Within DFT (r2SCAN), the (010) surface of Ba5Ca in Amm2 (4.3 Å film) (remark: doubtful: the cells may differ in a second way, such as a distortion that only some of them made, so their differences needn't come from the stated change) is found to have a surface energy γ of 0.4 J/m². Within DFT (r2SCAN), YCo2AlC in Cmcm, no. 63 is found to have a lattice parameter a of 3.809 Å, a cell length b of 10.54 Å, a cell parameter along the c axis of 6.774 Å, a ρ of 6.005 g/cm^3, an average nearest-neighbour interatomic distance of 2.043 Å and a shortest nearest-neighbor distance of 1.734 Å.